Formula, Symmetry, Case, Functional, Remark, Average electron effective mass [m_e], experiment
tetragonal ordered AlSb₀.₈As₀.₂, #82, -, PBEsol, doubtful, 0.34, -
CdZn5O6, Pmm2, +2.4% biaxial strain in the (001) plane, PBEsol, -, 0.09, -
monoclinic ordered Zr₀.₂₅Ti₀.₇₅O₂, #10, +3% biaxial (100) strain at constant perpendicular cell length, PBE, doubtful, 1.07, -
orthorhombic Nb₂O₅ (niobia), #25, "(010) biaxial strain, ε = -0.5%", PBEsol, -, 0.55, unstrained Nb2O5 (phase not stated): electron mass = 3 m_e (density-of-states)
monoclinic ordered Sn₀.₂Si₀.₁Ge₀.₇C, #5, [100]–[001] shear strain: +0.75%, r2SCAN, -, 0.34, -
trigonal Li₃Ag₃I₅Br, #156, -, LDA, -, 0.40, -
hexagonal CsBa₂PI₂, #187, -, PBE+D3, -, 0.32, -
tetragonal ordered CaHf₀.₅Zr₀.₅O₃, #123, -, mBJ, -, 0.65, -